## CaPd2GeSi [I4mm]
HISS results
computed VBM–CBM gap: 0.00 eV

## AgCuP$_{2}$N$_{4}$ [I$\bar{4}$], 1:1 superlattice
DFT (PBEsol) results
computed VBM–CBM gap: 1.78 eV

## Ag$_{2}$AuNi [R3m]
PBEsol+DMFT results
computed VBM–CBM gap: 0.00 eV

## BiSnSe$_{3}$ [P2$_{1}$/m]
HSE06 hybrid DFT results
computed VBM–CBM gap: 0.00 eV

## TiZrCl$_{4}$Br$_{4}$ [P$\bar{1}$], 2:2 superlattice
SCAN0 results
computed VBM–CBM gap: 4.20 eV

## TaTiRu2 [Pmma], 1 + 1 superlattice
HSE06 hybrid DFT results
computed VBM–CBM gap: 0.00 eV

## PtIrCo$_{2}$Zr$_{8}$ [P422], 1:1 superlattice
PBEsol+DMFT results
computed VBM–CBM gap: 0.00 eV

## GaPtBaGe$_{2}$ [I4mm]
DFT (PBEsol) results
computed VBM–CBM gap: 0.00 eV